Computed values

Within DD-r2SCAN, a V_O center in ordered Hf0.5Zr0.5O2 (space group #7) (O position, neighbour shell 2 Hf + 1 Zr averaging 2.11 Å, spin moment 0 μB at q = +2, 1 μB at q = +1) (remark: such barriers missed their lab check, and real ones can be far lower) is found to have a Marcus electron-capture barrier, q = +2 of 0.22 eV.
Within ωB97X-D3(BJ), SiCl4 + Zn(C2H5)2 → SiCl3CH2CH3 + Zn(C2H5)Cl (gas-phase ligand exchange) is found to have a ΔS_r(T = 298 K, P = 1 bar) of 9.9 J/(mol K) and a ΔZPE of reaction of 4.0 kJ/mol.
Within r2SCAN+rVV10, a free-standing (100) film of 8 cation layers cut from tetragonal (P42/nmc) HfO2 (indexed on a 3.6 × 3.6 × 5.2 Å cell, with 3 HF taken up on each face per 37 Å² cell) (remark: not checked against measurements; it may have no barrier to the lower form; only metastable) is found to have an average bond length d_avg of F at the surface (cation coordination number 1) of 1.99 Å, an average Bader charge of surface F bonded to 1 cation of -0.74 e, a mean cation–F bond length for 3-coordinate F at the surface of 2.18 Å, an average net atomic charge (Bader) of surface fluorine with 3 cation neighbors of -0.79 e, a mean cation–O bond length for 3-coordinate O at the surface of 2.06 Å and an average net atomic charge (Bader) of surface oxygen with 3 cation neighbors of -1.26 e.
Within r2SCAN+rVV10, C/1H-WS2 (one C atom, free-standing monolayer, one top-side V_S) (at the top of the permeation barrier) (remark: bonds of the sheet break open) is found to have a wavenumber of the guest's highest vibration in the harmonic approximation (sheet immobilised) of 970 cm⁻¹, a guest harmonic frequency ω (mode 2 in descending order, sheet held rigid) of 622 cm⁻¹ and a harmonic wavenumber of the guest with the sheet held still (3rd highest mode, negative if imaginary) of -288 cm-1.
Within one-shot HSE06 on r2SCAN+rVV10 orbitals and geometries, an unsupported orthorhombic TiO2(001) film (α-PbO2 type, Pbcn, 10 cation layers) (Miller indices referred to a 4.5 × 5.5 × 4.9 Å cell, clean surface) (remark: not checked against measurements; the k-mesh can miss a band edge) is found to have a VBM depth below the mean vacuum level of the two faces of 7.96 eV.
Diffusion of rhodium-site aluminum via rhodium vacancies in fcc elemental rhodium (path: the lowest for long-range travel) was studied in RPBE, where its migration barrier E_m equals 1.50 eV.
A Ga atom (with a share of the trapped electrons; neighbours O at 1.84, 1.89 and 1.93 Å; nearest metal Ga at 2.49 Å; 1.61 Å from the defect) at an O vacancy (charge 0; the missing O was bonded to 3 Ga; nearest metals Ga at 1.6 Å, Ga at 1.6 Å, Ga at 3.0 Å, Ga at 3.1 Å and Ga at 3.8 Å) in a-Ga2O3 was studied in HSE06 ΔSCF on r2SCAN geometries (remark: not checked against measurements; a learned potential made the glass), where its Ga 2p chemical shift in binding energy, referenced to the average of all Ga sites in the defect-free film equals -0.41 eV.
Within DFT (r2SCAN), antipolar orthorhombic (Pbca) ZrO2 with Sr on 3.12% of the cation sites and compensating vacancies on 1.56% of the O sites (clamped to the polar phase's (001) plane at +3% biaxial strain, in its own lowest orientation, one quasi-random Zr31SrO63 cell) (remark: not checked against measurements) is found to have a min(a_pc, b_pc, c_pc) of 4.939 Å, a middle pseudocubic lattice parameter of 5.230 Å and a longest pseudocubic axis of 5.456 Å.